According to revTPSS, Si5C in P2/m (-2.25% biaxial strain in the (001) plane) has a density of electronic states g(E) within roughly 0.4 eV on either side of the Fermi level of 0.128 states/eV per atom. At the HSE level, TiMo3S2Te6 in P3m1 shows a density of electronic states g(E) within roughly 0.4 eV on either side of the Fermi level of 0.137 states/eV per atom. At the LDA level, Mn3GeSn2 in P6/mmm (no spin) shows a density of electronic states g(E) within roughly 0.4 eV on either side of the Fermi level of 1.681 states/eV per atom. According to GGA-PBEsol, Ag3AlF8 in C222 (+2% uniaxial strain along [100], other dimensions held) has a density of electronic states g(E) within roughly 0.4 eV on either side of the Fermi level of 0.523 states/eV per atom, a strain energy per atom of 0.306 meV per atom and a uniaxial stress (tension positive) of 0.917 GPa. At the r²SCAN level, Hf8NiCu3 in P4/mmm shows a density of electronic states g(E) within roughly 0.4 eV on either side of the Fermi level of 0.584 states/eV per atom. At the HSE06+D3(BJ) level, C4H10N2Se4 in P21/c shows a density of electronic states g(E) within roughly 0.4 eV on either side of the Fermi level of 0.077 states/eV per atom. According to r²SCAN, Pt3Ge in I4/mcm (at 9 GPa) (remark: doubtful: the average over energy may be far from the value at the Fermi level itself, and can even change the other way) has a density of electronic states g(E) within roughly 0.4 eV on either side of the Fermi level of 0.332 states/eV per atom. According to r²SCAN, ordered Mg0.25Cd0.75Te in P21/m has a density of electronic states g(E) within roughly 0.4 eV on either side of the Fermi level of 0.175 states/eV per atom.